DFT results

r2SCAN+U run on FrWF6 [C2/c] finished: formation enthalpy = -2.9 eV atom⁻¹